DFT results

the lanthanum aluminum selenide LaAlSe3 in P6_3/mmc was studied in DFT (LDA) (remark: doubtful: the gap is so narrow that the bands may be inverted), where its reciprocal of the direction-averaged inverse hole effective mass equals 0.427 m₀.